Simulation summary

third transition state in the aqueous cleavage of the Si-As bond of SiH2(OH)-AsH2 (a cluster model of arsenic-doped silicon) by NH2O⁻, 3 further explicit waters, etchant at 1 mol/L, associative path; at this point: H transfer | B3LYP-D4/C-PCM | r(Si–As_leaving) 4.079 Å | abs(ν_imag) 1189 cm^-1